DFT results

When RaTe (Fm-3m) is calculated with HSEsol+SOC, the bulk modulus is 31 GPa. We ran PET-OMat-S (machine-learned potential) on trigonal NiAgCu2In2 intermetallic (P3m1) and found that its shear modulus (VRH average) is 28.72 GPa, its Hill Young's modulus E_H is 78.69 GPa, its c11 is 163.5 GPa, its c12 is 84.88 GPa, its c13 is 58.75 GPa and its c33 is 175.4 GPa. When tetragonal MgLa2Sn9 intermetallic (P4/mmm) is calculated with DFT-PBEsol, the density of electronic states g(E) within roughly 0.4 eV on either side of the Fermi level is 0.502 states/eV per atom. We ran MS-PBEl on a Fe_{Mo} center in rhombohedral V7Mo intermetallic (R-3m) (1 in every 4 substituted) (remark: doubtful: it includes the strain energy of another functional's geometry) and found that its energy of substitution is -0.30 eV. When InCrO2 (R-3m) is calculated with DFT-r2SCAN, the maximum spin magnetic moment on a single atom is 2.602 Bohr magnetons. When NiAs-type magnesium telluride is calculated with DFT-HSE06, the computed max. energy gap near E_F is 1.406 eV and the computed occupied-unoccupied gap is 1.406 eV. In the lab, MgTe (zincblende, F-43m) shows a band gap of 3.4 eV (direct, low temperature). When orthorhombic ordered Mo0.5W0.5Se3 (Amm2) is calculated with GFN1-xTB (tight binding), the volume per atom is 22.9 Å³ per atom. When trigonal Ni4Co8PdPt3 intermetallic (P3m1) is calculated with EAM (force field), the bulk modulus is 184 GPa. We ran DFT-PBEsol on orthorhombic NiAu6Cu5 intermetallic (Immm) and found that its density of electronic states g(E) within roughly 0.4 eV on either side of the Fermi level is 0.402 states/eV per atom, its shear modulus (VRH average) is 38.55 GPa, its Hill Young's modulus E_H is 107.8 GPa, its Poisson's ratio ν_H in the Hill approximation is 0.398, its isotropic aggregate V_P is 3.853 km s⁻¹ and its polycrystalline transverse sound velocity is 1.588 km s⁻¹. We ran DFT-r2SCAN on tetragonal Ta2NbAl2 intermetallic (P4/mbm) and found that its ΔH_f is -0.27 eV/atom. We ran DFT-PBEsol on orthorhombic MgYZn2In intermetallic (F222) and found that its volume per atom is 20.4 Å³ per atom. When hexagonal strontium platinum silicide SrPt2Si (11-20) (P6_222) (7.2 Å thin film) is calculated with DFT-HSE06, the computed band-gap energy is 0.00 eV. We ran r2SCAN+SOC on a (11-20) slab of rhombohedral BaRh2In intermetallic (R-3m) (4.6 Å thin film) and found that its density of electronic states g(E) within roughly 0.2 eV on either side of the Fermi level is 0.973 states/eV per atom. We ran vdW-DF2 on a neutral Ga-on-Sb antisite in Ga2AlPSb2 (I-4m2) (30-atom cell) and found that its computed occupied-unoccupied gap is 0.000 eV. We ran DFT-PBEsol on a (11-20) slab of rhombohedral La3Pd2Ag intermetallic (R-3c) (11.5 Å thin film) and found that its surface energy per unit area is 0.91 J/m². When tetragonal ordered Hf2.5Ti0.5Rh2 (P4/mmm) is calculated with PET-OMat-S (machine-learned potential), the volume per atom is 17.9 Å³ per atom. We ran r2SCAN+D3(BJ) on hexagonal Sc2NS (P6_3/mmc) and found that its volume per atom is 14.1 Å³ per atom. When La8Au6LiCu (Fmm2) is calculated with DFT-PBEsol, the density of electronic states g(E) within roughly 0.4 eV on either side of the Fermi level is 0.935 states/eV per atom and the excess enthalpy over a mechanical mixture of Pmm2 La4Au3Cu and Pmm2 La4Au3Li is -1.007 meV per atom. We ran DFT-r2SCAN on tetragonal indium selenide In8Se (110) (I4/mmm) (16.0 Å thin film) and found that its computed band-gap energy is 0.00 eV. We ran r2SCAN+SOC on monoclinic hafnium zirconium gallium silicide Hf2Zr2GaSi (C2) and found that its volume per atom is 19.5 Å³ per atom. When a (11-20) slab of rhombohedral CaLa2Ir intermetallic (R-3m) (4.1 Å thin film) is calculated with HSE12+SOC, the density of electronic states g(E) within roughly 0.2 eV on either side of the Fermi level is 0.834 states/eV per atom. When monoclinic Cu2Sb2SeSTe2 (P2/m) is calculated with rev-vdW-DF2, the mean Se–neighbor distance (3 nearest neighbors) is 2.815 Å and the mean S–neighbor distance (3 nearest neighbors) is 2.682 Å. We ran DD-RSH-CAM on cubic silver molybdenum tungsten oxide Ag4MoWO8 (F-43m) and found that its computed band-gap energy is 4.65 eV. We ran rVV10 on trigonal NbW3Se5Te3 (P3m1) and found that its density of electronic states g(E) within roughly 0.4 eV on either side of the Fermi level is 0.275 states/eV per atom. When orthorhombic niobium tungsten ruthenium oxide Nb2WRuO8 (010) (Cmmm) (10.3 Å thin film) is calculated with vdW-DF3-opt2 (remark: doubtful: it includes the strain energy of another functional's geometry), the surface energy per unit area is 1.39 J/m². When LaPdGe2Si (I4mm) is calculated with DFT-PBEsol, the bulk modulus is 106 GPa. When a two-dimensional crystal of monoclinic HfZrS3Se (C2/m) (3-layer) is calculated with MGGAC (remark: doubtful), the ionization potential is 6.82 eV. We ran DFT-HSE06 on a slab model of the (001) surface of NbIr intermetallic (thickness ~10 Å, Hf replacing the outermost Nb atoms) and found that its electron work function is 4.12 eV. We ran DFT-r2SCAN on Y2Au2Zn2Hg (C2/m) and found that its mean Zn–neighbor distance (5 nearest neighbors) is 2.649 Å and its mean Hg–neighbor distance (5 nearest neighbors) is 2.914 Å. We ran DFT-r2SCAN on a neutral Ge vacancy (site 1 of 2) in ScGe2TaO8 (I-4m2) (24-atom cell) (remark: doubtful: differences from other cells or methods may come from unequal k-meshes, smearings or other settings) and found that its maximum spin magnetic moment on a single atom is 0.804 Bohr magnetons. We ran DFT (LDA) on trigonal BaTaSbO6 (P312) and found that its volume per atom is 15.2 Å³ per atom. We ran MS-PBEl on a Cd_{Ag} center in monoclinic Ca3Ag2Zn intermetallic (C2/m) (1 in every 8 substituted) (remark: doubtful: it includes the strain energy of another functional's geometry) and found that its energy of substitution is -0.08 eV.